Calculated properties

At the HSE06 level, a pair made of Be incorporated on the Si sublattice and B incorporated on the C sublattice in 4H-SiC (remark: B_C–Be_Si can rearrange into a lower defect) shows a (-/2-) charge transition level above the VBM of 2.07 eV, a (-/2-) charge transition level below the CBM of 1.07 eV, a (2-/3-) charge transition level above the VBM of 3.01 eV and a (2-/3-) charge transition level below the CBM of 0.13 eV. At the r2SCAN+rVV10 with HSE06 band edges level, O incorporated on the As sublattice in Al<sub>4</sub>Sb<sub>3</sub>As [P-43m, No. 215] (remark: further charges may be stable) shows a (+/-) charge transition level above the VBM of 0.74 eV and a (+/-) charge transition level below the CBM of 0.68 eV. According to r2SCAN+rVV10 with HSE06 band edges, a Bi self-interstitial in Bi<sub>3</sub>LaSe<sub>6</sub> [P2<sub>1</sub>/m, No. 11] (remark: further charges may be stable) has a (3+/2+) charge transition level above the VBM of 0.93 eV, a (3+/2+) charge transition level below the CBM of 0.65 eV, a (2+/+) charge transition level above the VBM of 0.96 eV, a (2+/+) charge transition level below the CBM of 0.61 eV, a (+/0) charge transition level above the VBM of 1.57 eV and a (+/0) charge transition level below the CBM of 0.00 eV. According to HSE06, S on Cl's site in Na6CdCl8 [Fm-3m] (site 24e at 0.24 0 0) has a (0/-) charge transition level above the VBM of 2.50 eV and a (0/-) charge transition level below the CBM of 3.09 eV. At the r2SCAN with HSE06 band edges level, Mg on Ga's site in GaAl3P4 [P-43m] shows a (0/-) charge transition level above the VBM of 0.12 eV and a (0/-) charge transition level below the CBM of 2.19 eV. According to HSE06, an Al self-interstitial in Al<sub>2</sub>K<sub>3</sub>As<sub>3</sub> [P2<sub>1</sub>/m, No. 11] has a (3+/2+) charge transition level above the VBM of 0.27 eV, a (3+/2+) charge transition level below the CBM of 1.81 eV, a (2+/+) charge transition level above the VBM of 0.49 eV, a (2+/+) charge transition level below the CBM of 1.60 eV, a (+/0) charge transition level above the VBM of 1.35 eV and a (+/0) charge transition level below the CBM of 0.74 eV. At the r2SCAN+rVV10 with HSE06 band edges level, Se vacancy in Ag2Al2Te3Se [C2] shows a (2+/0) charge transition level above the VBM of 0.20 eV, a (2+/0) charge transition level below the CBM of 1.87 eV, a (0/-) charge transition level above the VBM of 1.47 eV, a (0/-) charge transition level below the CBM of 0.59 eV, a (-/2-) charge transition level above the VBM of 1.91 eV and a (-/2-) charge transition level below the CBM of 0.15 eV. At the HSE06 level, Nb on Sn's site next to a vacancy of O in rutile SnO2 [P42/mnm] shows a (3+/+) charge transition level above the VBM of 2.27 eV and a (3+/+) charge transition level below the CBM of 0.57 eV.